At the DFT-r2SCAN level, schafarzikite-type MgSb2O4 (110) shows a surface energy per unit area of 0.3 J m⁻². At the DFT-HSE06 level, Ca2HfO4 [Pbca] shows a theoretical minimum direct band gap of 6.16 eV and a theoretical SOC-corrected band gap of 6.06 eV.